First-principles data

Compound & Space group & System & Functional & Result \\
\hline
Al₃P₂As & I4̄m2 & (001)-plane biaxial strain: +1.5% & PET-OMat-S (machine-learned potential) & strain energy 3.541 meV/atom; ⟨σ_∥⟩ (tension positive) 1.710 GPa \\
B3 beryllium sulfide & - & -2% [110] uniaxial strain & PET-OMat-S+D3(BJ) (machine-learned potential) & strain energy 3.203 meV/atom; stress along the uniaxial loading direction (positive for tension) -3.688 GPa \\
LaYCu₂S₄ & P3̄m1 & (112̄0)-plane biaxial strain: +0.75% & PET-OMat-S+D3(BJ) (machine-learned potential) & strain energy 1.002 meV/atom; ⟨σ_∥⟩ (tension positive) 0.814 GPa \\
Ti₃Ir₂Pt & P4/mmm & (001)-plane biaxial strain: -1.2% & PET-OMAD-S (machine-learned potential) & strain energy 4.258 meV/atom; ⟨σ_∥⟩ (tension positive) -3.930 GPa \\
ordered In₀.₅Al₀.₅Sb & P3m1 & +4.5% (112̄0) biaxial strain, out-of-plane dimension fixed & PBEsol & strain energy 40.15 meV/atom; ⟨σ_∥⟩ (tension positive) 4.158 GPa \\
W₂OF₈ & C2/m & (001)-plane biaxial strain: +1.2% & r2SCAN+rVV10 & strain energy 0.276 meV/atom; ⟨σ_∥⟩ (tension positive) 0.266 GPa \\
ordered Cd₀.₂₅Zn₀.₇₅Se₀.₇₅Te₀.₂₅ & Cm & -3% [001] uniaxial strain & MACE-MPA-0 (machine-learned potential) & strain energy 3.651 meV/atom; stress along the uniaxial loading direction (positive for tension) -1.429 GPa \\
In₄As₂NP & Cm & +1% [001] uniaxial strain & HSE06 & strain energy 0.393 meV/atom; stress along the uniaxial loading direction (positive for tension) 0.692 GPa \\
HgZn3Se2Te2 & P3m1 & -1.5% uniaxial strain along [11-20] & SevenNet-0+D3(BJ) (machine-learned potential) & strain energy 0.627 meV/atom; stress along the uniaxial loading direction (positive for tension) -0.493 GPa \\
TiCu₂Al & Fm3̄m & (110)-plane biaxial strain: +1% & EAM (force field) & strain energy 1.121 meV/atom; ⟨σ_∥⟩ (tension positive) 1.184 GPa \\
Ga₄B₂As₃Sb₃ & P3m1 & (0001)-plane biaxial strain: +1.5% & LDA & strain energy 4.460 meV/atom; ⟨σ_∥⟩ (tension positive) 2.119 GPa \\
paraelectric barium aluminate & - & -0.75% [11̄00] uniaxial strain & rigid-ion Morse (force field) & strain energy 0.184 meV/atom; stress along the uniaxial loading direction (positive for tension) -0.539 GPa \\
ordered In₀.₅Ga₀.₅S₀.₅Se₀.₅ & R3m & (0001)-plane biaxial strain: -2% & r2SCAN+D3(BJ) & strain energy 7.438 meV/atom; ⟨σ_∥⟩ (tension positive) -2.384 GPa \\
In₂AlAsSb₂ & I4̄m2 & (001)-plane biaxial strain: +3% & r²SCAN & strain energy 12.40 meV/atom; ⟨σ_∥⟩ (tension positive) 2.069 GPa \\
YSc2AlN4 & R-3m & +1.6% biaxial strain in the (10-10) plane, other dimensions held & r2SCAN+D3(BJ)-ATM & strain energy 9.050 meV/atom; ⟨σ_∥⟩ (tension positive) 7.725 GPa \\
Zn2Cd4SeTe5 & P3m1 & -1.5% biaxial strain in the (0001) plane & r²SCAN & strain energy 3.672 meV/atom; ⟨σ_∥⟩ (tension positive) -1.250 GPa \\
Ca₃Tl₃SeS₂Cl₃ & Cm & +2% [100] uniaxial strain & rVV10 & strain energy 1.428 meV/atom; stress along the uniaxial loading direction (positive for tension) 0.804 GPa \\
wurtzite-kesterite Ag₂ZnSiS₄ & - & -2% [001] uniaxial strain & PBEsol & strain energy 1.423 meV/atom; stress along the uniaxial loading direction (positive for tension) -1.103 GPa \\
ordered Ba₀.₅Sr₀.₅O₂ & Cmmm & (100)-plane biaxial strain: +1% & r2SCAN+D4 & strain energy 1.586 meV/atom; ⟨σ_∥⟩ (tension positive) 1.612 GPa \\
orthorhombic cadmium diphosphide & - & (001)-plane biaxial strain: +2.4% & PET-OMat-S (machine-learned potential) & strain energy 7.572 meV/atom; ⟨σ_∥⟩ (tension positive) 2.041 GPa \\
Ti₃Pd₅ & P4/mmm & (110)-plane biaxial strain: +1.6% & HSE06 & strain energy 7.402 meV/atom; ⟨σ_∥⟩ (tension positive) 4.635 GPa \\
tetragonal PdO & P42/mmc & +3% uniaxial strain along [001] & r²SCAN & strain energy 7.193 meV/atom; stress along the uniaxial loading direction (positive for tension) 6.213 GPa \\
BiCuSeO & P4/nmm & (001)-plane biaxial strain: +1.5% & PET-OMAD-S (machine-learned potential) & strain energy 3.088 meV/atom; ⟨σ_∥⟩ (tension positive) 1.855 GPa \\
L21 Co₂MnGa & - & +2% (111) biaxial strain, out-of-plane dimension fixed & PET-OMat-S (machine-learned potential) & strain energy 12.42 meV/atom; ⟨σ_∥⟩ (tension positive) 8.062 GPa \\